Calculated properties

Q: What does r²SCAN give for an In atom (with a share of the trapped electrons; neighbours O at 2.08, 2.09 and 2.20 Å; nearest metal In at 2.75 Å; 2.76 Å from the defect) at interstitial H (charge -1; as a hydroxyl; nearest metals Zn at 2.4 Å, Ga at 2.4 Å, Zn at 2.5 Å, In at 2.7 Å and In at 2.8 Å) in amorphous-phase InGaZnO₄ (remark: such values missed their lab check, which had only other elements; a learned potential made the glass; metals trap two of the electrons, and in HSE06 such forms are almost never as stable as charge +1; the sign means little, as η is near 1)?
A: The quadrupole coupling C_Q of ¹¹⁵In is 307 MHz and the field-gradient asymmetry η is 0.87.